Calculated properties

Crystal; Space group; Case; Functional; Result
hcp Hf; P63/mmc; -; r²SCAN; magnetic moment 0.0 μ_B/atom
wurtzite-derived Zn3WN4; -; neutral vacancy on the nitrogen sublattice; r²SCANh; ΔM_tot per vacancy 1 μ_B
L21 ScNi2In; -; -; r²SCAN; "density 7.65 g/cm3; ΔE vs. competing phases 7 meV/atom; cohesive energy E_c 4.39 eV atom⁻¹; DOS at E_F 0.58 per eV per atom"
SrMg2Ga2N4; Cm; -; HSE; smallest HSE06 direct gap between the first and second conduction bands near the band edge (up to 5 eV) 1.93 eV